Computed values

| Compound | Symmetry | Case | Functional | Remark | Electron effective mass [m₀] |
|---|---|---|---|---|---|
| ordered Ga₀.₅Al₀.₅P | P3m1 | - | DFT-HSE06 | - | 0.32 |
| RbNa₂VO₄ | I4̄2m | in the KNa₂VO₄ lattice | DFT-HSE06 | - | 1.99 |
| C₅H₅FAtN | P2₁/m | - | rVV10 | doubtful | 1.82 |
| Au2ZnSiSe4 | Pmn21 | -3% uniaxial strain along [001], other dimensions held | DFT-r2SCAN | doubtful | 0.35 |
| ordered BeS₀.₅Se₀.₅ | I4̄2d | (100) biaxial strain, ε = -2% | DFT-PBEsol | doubtful | 0.35 |
| CsK3S2 | Fmmm | - | DFT-r2SCAN | - | 0.38 |
| Pb₂ZrSnO₆ | Pmm2 | (001) biaxial strain, ε = +2% | DFT-HSE06 | - | 0.36 |
| SnGeO4 | Cmmm | +1.2% biaxial strain in the (100) plane | DFT-r2SCAN | - | 0.21 |
| Zr₃GeO₈ | I4̄2m | at p = 1.5 GPa | GLLB-SC | doubtful | 1.40 |
| C₇H₇NO₃Se | P1̄ | - | rVV10 | - | 2.68 |
| ordered GeS₀.₂₅Se₀.₇₅ | Pm | ε_[010] = +1%, uniaxial | rev-vdW-DF2 | - | 0.24 |
| ordered Cd₀.₆Mg₀.₄Se₀.₆Te₀.₂S₀.₂ | Cm | - | BEEF-vdW | - | 0.14 |
| PdS₆Br₂ | P1̄ | - | DFT (LDA) | - | 1.06 |
| NbSe₂Cl₂ | - | 2D sheet, uniaxial strain εyy = -1%, y in-plane and ⊥ shortest lattice vector | GLLB-SC | - | 1.26 |
| monoclinic gallium sesquiselenide | - | +3.6% shear deformation between [100] and [010] | GLLB-SC | - | 0.18 |
| pyrochlore calcium pyrotantalate | - | ε_[111] = +1.6%, uniaxial | DFT-PBEsol | - | 0.70 |